Simulation summary

Within r2SCAN meta-GGA, Hf<sub>3</sub>TaBe<sub>4</sub>Ge<sub>4</sub> (space group P-6m2) is found to have a magnetic moment per atom of 0.00 Bohr magnetons per atom.
K<sub>2</sub>LiSi<sub>4</sub>As<sub>5</sub>Te<sub>2</sub> (space group Cmc2<sub>1</sub>) was studied in r2SCAN meta-GGA, where its magnetic moment per atom equals 0.00 Bohr magnetons per atom.
Within r2SCAN meta-GGA, IrV<sub>2</sub>O<sub>6</sub> (space group P4<sub>2</sub>/mnm) is found to have a magnetic moment per atom of 0.11 Bohr magnetons per atom.
Within r2SCAN meta-GGA, In<sub>3</sub>S<sub>4</sub> (space group P-3m1) is found to have a magnetic moment per atom of 0.00 Bohr magnetons per atom.
Sn<sub>5</sub>SeS<sub>4</sub> (space group Ama2) was studied in r2SCAN meta-GGA, where its magnetic moment per atom equals 0.00 Bohr magnetons per atom.
Within r2SCAN meta-GGA, NbRe2B (space group Cmcm) is found to have a magnetic moment per atom of 0.00 Bohr magnetons per atom.
Within r2SCAN meta-GGA, Sr<sub>4</sub>BiO<sub>7</sub> (space group P2<sub>1</sub>) (remark: the magnetic order is undecided) is found to have a magnetic moment per atom of 0.08 Bohr magnetons per atom.
PbSn<sub>2</sub>As<sub>2</sub> (space group R-3m) was studied in vdW-DF3-opt2, where its magnetic moment per atom equals 0.00 Bohr magnetons per atom.